Simulation summary

According to DFT-r2SCAN, Ge_Al–N_O in α-alumina [R-3c] (charge 0) (remark: such values missed their lab check, which had only other elements) has an Al 2p binding energy shift relative to defect-free bulk in the initial-state approximation (single atom 2.2 Å from the defect centre) of -0.39 eV, an Al 2p binding energy shift relative to defect-free bulk in the initial-state approximation (single atom 2.4 Å from the defect centre) of -0.48 eV, an Al 2p binding energy shift relative to defect-free bulk in the initial-state approximation (single atom 2.6 Å from the defect centre) of -0.40 eV and an Al 2p binding energy shift relative to defect-free bulk in the initial-state approximation (single atom 3.2 Å from the defect centre) of 0.09 eV.